DFT results

rev-vdW-DF2 predicts that H* on Si-terminated MnP-type RhSi(011), axes b < a < c, pre-covered by 18.9 F/nm² (1.58 nm² cell) (remark: this method missed its lab check on clean surfaces; the surface itself rearranges; the layer rearranges into a lower form than its reference; an adsorbed state may be short-lived; may include a further rebuilding of the surface) has a formation energy with H₂(g) as the reference state of 2.29 eV and an E_ads − E_ads(clean surface), positive if weaker of 2.58 eV.
optB88-vdW//rev-vdW-DF2 gives BH₂ on Br/Mo(321) at an Br precoverage of 6.3 atoms/nm² (1.11 nm² cell) (remark: the same calculation in rev-vdW-DF2 missed its lab check on clean surfaces) a formation energy w.r.t. BH₃(g) + H₂(g) of -1.99 eV and an E_ads − E_ads(clean surface), positive if weaker of 0.54 eV.
HISS gives oxygen interstitial (O_i) in amorphous Ga-Zn oxide with Ga:Zn = 2:1 (at a site where it rests at charge 0 as a peroxide ion, with O bonded to Ga at 1.89 Å, Ga at 2.00 Å, Zn at 2.45 Å, and O bonded to Zn at 1.97 Å, Ga at 2.07 Å, Fermi level at the conduction band minimum, against ½O2) (remark: a learned potential made the glass; not checked against measurements, and a related check on crystals missed; a single hole may be bound too weakly; one site in one model) an E_form, charge state -1 of -0.30 eV.
optB88-vdW//rev-vdW-DF2 gives the H adatom on Al/Ir-terminated IrAl(110) at an initial Cl coverage of 7.8 nm⁻² (1.02 nm² cell) (remark: the same calculation in rev-vdW-DF2 missed its lab check on clean surfaces) a formation energy with H₂(g) as the reference state of -0.22 eV and an E_ads − E_ads(clean surface), positive if weaker of 0.36 eV.
RPBE//rev-vdW-DF2 gives Ru(chd) adsorbed on Ru/Si-terminated CsCl-type RuSi(110) precovered with 14.4 Si per nm² (0.97 nm² cell, chd: 1,3-cyclohexadiene) (remark: the same calculation in rev-vdW-DF2 missed its lab check on clean surfaces; the surface itself rearranges) a formation energy w.r.t. Ru(s) + CH₄(g) + H₂(g) of 6.17 eV and an E_ads − E_ads(clean surface), positive if weaker of -1.20 eV.
r²SCAN gives fluorine interstitial (F_i) in amorphous In-Zn oxide with In:Zn = 1:1 (at a site where it rests at charge -1 as a fluoride ion, with F bonded to Zn at 2.06 Å, In at 2.12 Å, Fermi level at the conduction band minimum, against ½F2) (remark: a learned potential made the glass; not checked against measurements; one site in one model; includes a lasting rearrangement of the glass) an E_form, charge state -1 of -3.37 eV.
rev-vdW-DF2 predicts that atomic H adsorbed on Co/Si-terminated CoSi(100) precovered with 1.9 (EtCp) per nm² (1.56 nm² cell) (remark: this method missed its lab check on clean surfaces) has a formation energy with H₂(g) as the reference state of -0.24 eV.
optB88-vdW//rev-vdW-DF2 predicts that CH₃N(CH₃)CH₂C(CH₂)O on (010)-oriented NiSi with a mixed Ni/Si terminating layer (crystal axes chosen so that b < a < c) (remark: the same calculation in rev-vdW-DF2 missed its lab check) has a formation energy relative to CH₄(g), H₂O(g), NH₃(g) and H₂(g) of 3.34 eV.
rev-vdW-DF2 predicts that SiBr₂CH₃ on the Sc/Si-terminated ScSi(010) surface (c < a < b setting) (remark: this method missed its lab check; some starts fell apart, so it may be short-lived) has a formation energy relative to CH₄(g), SiH₄(g), HBr(g) and H₂(g) of -3.25 eV.
optB88-vdW//rev-vdW-DF2 predicts that Ir(CH2CHCH2)(CH2CHCH) adsorbed on Ir(100) (remark: the same calculation in rev-vdW-DF2 missed its lab check) has a formation energy w.r.t. Ir(s) + CH₄(g) + H₂(g) of 3.81 eV.
HISS predicts that a near-interfacial silicon vacancy in a SiO₂/Si₀.₅Ge₀.₅ heterostructure ((001) orientation, Si₀.₅Ge₀.₅ strained in plane to match silicon) (0.6 Å into the amorphous SiO2 from interface 1, at a site bonded to 1 Ge + 2 O + 1 Si, Fermi level at the VBM of Si0.5Ge0.5, against Si) (remark: one site in one model; its rebonding leaves an atom further out short of a bond; not converged with the cell's size; not checked against measurements) has an E_form(q = 0) of 1.83 eV, an E_form(q = -1) of 2.00 eV and an E_form(q = -2) of 2.92 eV.
HISS gives interstitial molecular O₂ in amorphous gallium zinc oxide (Ga:Zn = 1:1) (at a site beside a void where it rests at charge 0 as a triplet O2 molecule, with O bonded to Zn at 2.36 Å, and O bonded to no metal, Fermi level at the conduction band minimum, against O2 gas) (remark: a learned potential made the glass; not checked against measurements, and a related check on crystals missed; without dispersion; one site in one model) an E_form, charge state 0 of 0.80 eV, an E_form, charge state -1 of -0.69 eV and an E_form, charge state -2 of -1.94 eV.